DFT results

Task: estimate the HSE06 result for ordered Ge0.4Si0.6 (Imm2).
Answer: computed smallest direct gap 0.931 eV